{"formula": "gas-phase reaction CH3NHCH2CH2N(CH3)CH3 → CH3N(CH3)CHCH2 + CH3NH2", "xc": "ωB97M(2)//PBE0-D3(BJ)", "remark": "the same calculation in ωB97M-V missed its lab check on main-group barriers", "ΔH‡_298 (single step) [kJ/mol]": 266.3}
{"formula": "gas-phase reaction TaCl4(NMe2) → TaHCl4 + MeN=CH2", "xc": "ωB97M(2)//PBE0-D3(BJ)", "remark": "not checked against measurements; the saddle lies below the separated products", "ΔH^‡(298 K), single step [kJ/mol]": 180.0}
{"formula": "gas-phase reaction MoO(OiPr)4 → Mo(O)H(OiPr)3 + Me2CO", "xc": "PBE0-D3(BJ)//ωB97M-V", "remark": "not checked against measurements", "ΔH^‡(298 K), single step [kJ/mol]": 168.4}
{"formula": "gas-phase reaction HfCpCl3 + cyclo[OSiH2OSiH2] → Hf(OSiH2OSiH2(cyclo[CHCHCHCHCH]))Cl3", "case": "second reactant: a molecular model of a siloxane ring of two Si; surface modeled: silica", "xc": "PBE0-D3(BJ)//ωB97X-D3(BJ)", "remark": "not checked against measurements", "enthalpic barrier at 298 K from infinitely separated reactants along the singlet reaction path [kJ/mol]": 59.2}
{"formula": "gas-phase reaction Ru(C2H5)Cp(CO) + SiF(OH)(OSiH3)2 → RuH(OSiF(OSiH3)2)(C2H5)Cp(CO)", "case": "second reactant: a molecular model of a silanol beside a fluoride; surface modeled: silica", "xc": "PW6B95-D3(BJ)//ωB97X-D3(BJ)", "remark": "not checked against measurements", "enthalpic barrier at 298 K from infinitely separated reactants along the singlet reaction path [kJ/mol]": 66.1}
{"formula": "gas-phase reaction SiH2(NMe2)2 → SiH(NMe2) + HNMe2", "xc": "r2SCAN-D4//PBE0-D3(BJ)", "remark": "not checked against measurements", "ΔH^‡(298 K), single step [kJ/mol]": 263.4}
{"formula": "gas-phase reaction Al(CH3CH2CH2CH2)(CH3)2 → Al(C2H5)(CH3)2 + C2H4", "xc": "r2SCAN+rVV10//PBE0-D3(BJ)", "remark": "the same calculation in ωB97M-V missed its lab check on main-group barriers", "ΔH‡_298 (single step) [kJ/mol]": 142.0}
{"formula": "the gas-phase reaction Al(N(CH3)2)2(hfac) → Al(CH3NCH2)(hfac) + HN(CH3)2", "case": "hfac: hexafluoroacetylacetonate", "xc": "RPBE//PBE0-D3(BJ)", "remark": "the same calculation in ωB97M-V missed its lab check on main-group barriers; the saddle lies below the separated products", "ΔH‡_298 (single step) [kJ/mol]": 201.4}
{"formula": "the gas-phase reaction MoCl4(thf)2 + SiH4 → MoHCl3(thf)2 + SiH3Cl", "case": "thf: tetrahydrofuran", "xc": "ωB97M(2)//PBE0-D3(BJ)", "remark": "not checked against measurements; oxidative addition wasn't searched", "one-step barrier height in enthalpy at 298 K with respect to the free reactants [kJ/mol]": 82.8}
{"formula": "gas-phase reaction Al(N(CH3)2)2Br → AlH(N(CH3)2)Br + CH3NCH2", "xc": "RPBE//PBE0-D3(BJ)", "remark": "the same calculation in ωB97M-V missed its lab check on main-group barriers", "ΔH‡_298 (single step) [kJ/mol]": 152.1}
{"formula": "gas-phase reaction W(NEt2)6 + H2O → W(NEt2)5(OH) + HNEt2", "xc": "PBE0-D3(BJ)", "remark": "not checked against measurements; the barrier from the reactants' complex may be much higher", "one-step barrier height in enthalpy at 298 K with respect to the free reactants [kJ/mol]": 229.8, "activation entropy at 298 K and 1 bar for a single step, relative to separated reactants [J/(mol K)]": -176}
{"formula": "oxidative addition reaction Pt(PF3)3 + Si2H6 → Pt(SiH3)2(PF3)3 in the gas phase", "xc": "PW6B95-D3(BJ)//ωB97X-D3(BJ)", "remark": "the same calculation in ωB97M-V missed its lab check on activation energies", "enthalpic barrier at 298 K from infinitely separated reactants along the singlet reaction path [kJ/mol]": 9.6}
{"formula": "the gas-phase reaction SiMe3(NHiPr) → SiHMe3 + HN=CMe2", "xc": "PBE0-D3(BJ)", "remark": "not checked against measurements", "ΔH^‡(298 K), single step [kJ/mol]": 304.9, "one-step activation entropy at 298 K and 1 bar [J/(mol K)]": -17}
{"formula": "gas-phase reaction Hf(OMe)4 + NH3 → Hf(NH2)(OMe)3 + MeOH", "xc": "ωB97M(2)//PBE0-D3(BJ)", "remark": "not checked against measurements; the saddle lies below the separated products; the barrier from the reactants' complex may be much higher", "one-step barrier height in enthalpy at 298 K with respect to the free reactants [kJ/mol]": 36.2}
{"formula": "gas-phase reaction SiHCl3 + HF → SiFCl3 + H2", "xc": "ωB97M(2)//PBE0-D3(BJ)", "remark": "not checked against measurements; the barrier from the reactants' complex may be much higher", "one-step barrier height in enthalpy at 298 K with respect to the free reactants [kJ/mol]": 145.3}
{"formula": "the gas-phase reaction CoCp(CO) + Si(NH2)4 → CoH(NHSi(NH2)3)Cp(CO)", "case": "second reactant: a molecular model of an amino group; surface modeled: silicon nitride", "xc": "PBE0-D3(BJ)//ωB97X-D3(BJ)", "remark": "not checked against measurements", "activation enthalpy ΔH‡ at 298 K for the triplet pathway from isolated reactants [kJ/mol]": 127.2}
{"formula": "homogeneous gas reaction MoO2Cl2 + SiH4 → MoH(O)(SiH3O)Cl2 (addition route)", "xc": "CCSD(T)//ωB97X-D3(BJ)", "remark": "not checked against measurements; its basis overbinds saddles with such heavy atoms, so the barrier is probably too low", "enthalpic barrier at 298 K from infinitely separated reactants along the singlet reaction path [kJ/mol]": 91.3}
{"formula": "gas-phase reaction Ru(dmbd)(CO)2 + SiH3NHSiH3 → RuH(N(SiH3)2)(dmbd)(CO)2", "case": "second reactant: a molecular model of an imide bridge; surface modeled: silicon nitride; dmbd: 2,3-dimethylbutadiene", "xc": "PW6B95-D3(BJ)//ωB97X-D3(BJ)", "remark": "not checked against measurements", "enthalpic barrier at 298 K from infinitely separated reactants along the singlet reaction path [kJ/mol]": 60.2}
{"formula": "gas-phase reaction GaH2(NHMe) → GaH3 + HN=CH2", "xc": "ωB97M-V//PBE0-D3(BJ)", "remark": "not checked against measurements", "ΔH^‡(298 K), single step [kJ/mol]": 160.7, "ΔG‡ (298 K, 1 bar), one step [kJ/mol]": 163, "ΔG‡ (500 K, 1 bar), one step [kJ/mol]": 165, "ΔG‡ (700 K, 1 bar), one step [kJ/mol]": 167}
{"formula": "exchange reaction MoF6(g) + SiH2Cl2(g) → MoHF5(g) + SiHCl2F(g)", "xc": "r2SCAN-D4//ωB97X-D3(BJ)", "remark": "not checked against measurements", "enthalpic barrier at 298 K from infinitely separated reactants along the singlet reaction path [kJ/mol]": 75.9}
{"formula": "gas-phase reaction B(NEt2)3 + H2O → B(NEt2)2(OH) + HNEt2", "xc": "CCSD(T)//PBE0-D3(BJ)", "remark": "not checked against measurements; the barrier from the reactants' complex may be much higher", "one-step barrier height in enthalpy at 298 K with respect to the free reactants [kJ/mol]": 105.1}
{"formula": "the gas-phase protolysis Ga(CH3)3 + HCl → Ga(CH3)2Cl + CH4", "xc": "r2SCAN-D4//ωB97X-D3(BJ)", "remark": "the same calculation in ωB97M-V missed its lab check on activation energies", "enthalpic barrier at 298 K from infinitely separated reactants along the singlet reaction path [kJ/mol]": -5.8}
{"formula": "gas-phase reaction WF6 + SiF(OH)(OSiH3)2 → W(OSiF(OSiH3)2)F5 + HF", "case": "second reactant: a molecular model of a silanol beside a fluoride; surface modeled: silica", "xc": "r2SCAN-D4//ωB97X-D3(BJ)", "remark": "not checked against measurements", "enthalpic barrier at 298 K from infinitely separated reactants along the singlet reaction path [kJ/mol]": 46.2}
{"formula": "gas-phase abstraction Mo((CH3)3CN)2(N(CH3)2)2 + H → Mo(CH3C(CH2)(CH3)N)((CH3)3CN)(N(CH3)2)2 + H2", "xc": "ωB97M-V//ωB97X-D3(BJ)", "remark": "this method missed its lab check on activation energies", "enthalpy barrier at 298 K with respect to the free reactants on the doublet potential energy surface [kJ/mol]": 39.7}